Crystal, Case, Functional, Remark, Magnitude of the vacuum-level step across the film [eV]
M-phase (P21/c) Hf0.5Zr0.5O2 (010) film with 6 layers of metal ions and vacuum on both sides, "alternating Hf/Zr planes, under +3% in-plane biaxial strain, no adsorbates", r2SCAN on r2SCAN+rVV10 geometries, not checked against measurements, 0.01